1. Nb$_2$Ta$_4$Mo$_3$ (space group P-3m1, No. 164), same cell size and shape as Nb$_2$W$_4$Mo$_3$: r2SCAN near-Fermi-level density of states (DOS, window half-width ≈ 0.2 eV) 0.835 states/eV per atom
2. Nb$_5$V$_2$ (space group I4/mmm, No. 139): LAK near-Fermi-level density of states (DOS, window half-width ≈ 0.2 eV) 1.433 states/eV per atom
3. MgLaFe$_2$Sb$_2$ (space group P-3m1, No. 164): WC near-Fermi-level density of states (DOS, window half-width ≈ 0.2 eV) 1.158 states/eV per atom, spin polarization ratio near the Fermi energy -38.57 %, maximum local spin moment 1.804 μB
4. Pd2In3 (space group P-3m1), -1.2% biaxial strain in the (0001) plane: PBEsol near-Fermi-level density of states (DOS, window half-width ≈ 0.2 eV) 0.277 states/eV per atom, average of the two in-plane principal stresses (tension taken as positive) -2.490 GPa
5. ScTaCoSi2 (space group C2/m), at 4 GPa: r2SCAN near-Fermi-level density of states (DOS, window half-width ≈ 0.2 eV) 0.596 states/eV per atom
6. CaCu$_6$Ga$_2$ (space group P4/mmm, No. 123), same cell size and shape as CaCu$_6$Si$_2$: r2SCAN near-Fermi-level density of states (DOS, window half-width ≈ 0.2 eV) 0.332 states/eV per atom
7. Ga2Al3N3P2 (space group R3m): r2SCAN near-Fermi-level density of states (DOS, window half-width ≈ 0.2 eV) 0.050 states/eV per atom
8. NbPt5Cu2 (space group I4/mmm): LAK (remark: doubtful: the average over energy may be far from the value at the Fermi level itself, and can even change the other way) near-Fermi-level density of states (DOS, window half-width ≈ 0.2 eV) 0.414 states/eV per atom
9. Ti6AlSnC2 (space group Fm-3m): WC near-Fermi-level density of states (DOS, window half-width ≈ 0.2 eV) 0.726 states/eV per atom
10. W$_2$Ru$_5$Ni (space group Amm2, No. 38): r²SCAN+rVV10 near-Fermi-level density of states (DOS, window half-width ≈ 0.2 eV) 0.631 states/eV per atom
11. Fe (space group Fm-3m), +2.4% shear strain between [001] and [110]: r2SCAN near-Fermi-level density of states (DOS, window half-width ≈ 0.2 eV) 0.771 states/eV per atom, mean carrier speed at the Fermi energy 4.038 10⁵ m/s, spin polarization ratio near the Fermi energy -67.58 %, maximum local spin moment 2.549 μB, elastic strain energy 296.3 meV/atom; vs experiment: unstrained Fe (fcc, Fm-3m): ordered moment 0.7 μB (for Fe, metastable fcc phase)
12. Ti$_2$NbCo$_3$ (space group Amm2, No. 38): r2SCAN near-Fermi-level density of states (DOS, window half-width ≈ 0.2 eV) 0.929 states/eV per atom, spin polarization ratio near the Fermi energy -26.54 %, maximum local spin moment 1.609 μB
13. FePd4Ni4 (space group C2/m): HSE06 near-Fermi-level density of states (DOS, window half-width ≈ 0.2 eV) 0.330 states/eV per atom, spin polarization ratio near the Fermi energy -51.75 %, maximum local spin moment 3.678 μB
14. Sc$_2$TiPd (space group P4/mmm, No. 123), same cell size and shape as Sc$_2$ZrPd: MS0 (remark: doubtful) near-Fermi-level density of states (DOS, window half-width ≈ 0.2 eV) 1.335 states/eV per atom, mean carrier speed at the Fermi energy 2.351 10⁵ m/s
15. Sr$_3$BiO$_6$ (space group R-3, No. 148): r²SCAN+D3(BJ) (remark: doubtful: the average over energy may be far from the value at the Fermi level itself, and can even change the other way) near-Fermi-level density of states (DOS, window half-width ≈ 0.2 eV) 1.183 states/eV per atom
16. NiAgAl$_3$ (space group Cm, No. 8), same cell size and shape as NiAgIr$_3$: OFR2 near-Fermi-level density of states (DOS, window half-width ≈ 0.2 eV) 0.386 states/eV per atom
17. ZrNbSi2Sb2 (space group P4mm): MS-PBEl near-Fermi-level density of states (DOS, window half-width ≈ 0.2 eV) 0.266 states/eV per atom
18. Co2ZrSi2 (space group I4/mmm), +3% biaxial strain in the (100) plane: r²SCAN+rVV10 near-Fermi-level density of states (DOS, window half-width ≈ 0.2 eV) 0.456 states/eV per atom
19. MgFePd$_6$ (space group P4/mmm, No. 123): PBEsol+SOC near-Fermi-level density of states (DOS, window half-width ≈ 0.2 eV) 0.899 states/eV per atom, maximum local spin moment 3.174 μB, maximum magnitude of the site-projected orbital moment 0.058 μB
20. Ga3AlNSb3 (space group Pmm2): PBEsol+D3 near-Fermi-level density of states (DOS, window half-width ≈ 0.2 eV) 0.139 states/eV per atom
21. HfPdAs (space group P-62m, No. 189): AM05 near-Fermi-level density of states (DOS, window half-width ≈ 0.2 eV) 0.604 states/eV per atom
22. Ti$_3$Mo$_2$Al (space group P4/mmm, No. 123), under 8 GPa: r²SCAN+SOC near-Fermi-level density of states (DOS, window half-width ≈ 0.2 eV) 0.946 states/eV per atom
23. NbCr3Al2C2 (space group P3m1), -3% biaxial strain in the (0001) plane, other dimensions held: HISS (remark: doubtful: the average over energy may be far from the value at the Fermi level itself, and can even change the other way) near-Fermi-level density of states (DOS, window half-width ≈ 0.2 eV) 0.245 states/eV per atom
24. LiY$_2$Cu$_2$ (space group P4/mbm, No. 127): PBEsol (remark: doubtful) near-Fermi-level density of states (DOS, window half-width ≈ 0.2 eV) 0.824 states/eV per atom
25. cubic nickel oxide, (001)-plane biaxial strain: +0.8%: revTPSS (remark: not the ground state) near-Fermi-level density of states (DOS, window half-width ≈ 0.2 eV) 0.195 states/eV per atom, mean carrier speed at the Fermi energy 2.245 10⁵ m/s, spin polarization ratio near the Fermi energy 36.01 %, maximum local spin moment 1.635 μB, elastic strain energy 1.225 meV/atom, average of the two in-plane principal stresses (tension taken as positive) 3.058 GPa; vs experiment: unstrained NiO (Fm-3m): ordered moment 1.77 μB (for Ni)
26. Nb2Ru3Mo4 (space group P-3m1): PBEsol near-Fermi-level density of states (DOS, window half-width ≈ 0.2 eV) 1.068 states/eV per atom
27. MnPtNiGa (space group F-43m, No. 216), under 4 GPa: PBEsol near-Fermi-level density of states (DOS, window half-width ≈ 0.2 eV) 0.611 states/eV per atom, mean carrier speed at the Fermi energy 4.680 10⁵ m/s, spin polarization ratio near the Fermi energy -28.91 %, maximum local spin moment 3.471 μB
28. Pd$_2$B (space group Pnnm, No. 58): SCAN near-Fermi-level density of states (DOS, window half-width ≈ 0.2 eV) 0.260 states/eV per atom
29. Ti$_4$Mo$_3$ (space group C2/m, No. 12), (100)-plane biaxial strain: +3%: PBEsol (remark: doubtful: the average over energy may be far from the value at the Fermi level itself, and can even change the other way) near-Fermi-level density of states (DOS, window half-width ≈ 0.2 eV) 1.361 states/eV per atom
30. Pb$_2$SiGe$_2$ (space group R3m, No. 160), same cell size and shape as Sn$_2$SiGe$_2$: optB88-vdW near-Fermi-level density of states (DOS, window half-width ≈ 0.2 eV) 0.190 states/eV per atom
31. V$_4$Au (space group Fmmm, No. 69), same cell size and shape as Ta$_4$Au: PBEsol (remark: doubtful: a control may not isolate what it is meant to, or may not be quite as described) near-Fermi-level density of states (DOS, window half-width ≈ 0.2 eV) 1.364 states/eV per atom
32. ZrTa3Al2 (space group Fmm2): r2SCAN near-Fermi-level density of states (DOS, window half-width ≈ 0.2 eV) 0.468 states/eV per atom